First-principles data

At the r²SCAN+rVV10 level, Rb2LiLuSb2 in Ibam shows a band center ε_5s − E_VBM of occupied Sb states of -8.16 eV, an occupation n_5p per Sb atom of 4.4 and a band center ε_5p − E_VBM of occupied Sb states of -1.23 eV.
At the r²SCAN+rVV10 level, the barium gallium arsenide BaGa2As2 in #10 shows a band center ε_4s − E_VBM of occupied As states of -11.11 eV, an occupation n_4p per As atom of 4.0 and a band center ε_4p − E_VBM of occupied As states of -3.12 eV.
At the r²SCAN+rVV10 level, MoSeS3Cl in P-1 shows a band center ε_3p − E_VBM of occupied Cl states of -1.63 eV.
At the r²SCAN+rVV10 level, Ba4GeP4 in P42/nmc shows a band center ε_3p − E_VBM of occupied P states of -1.41 eV.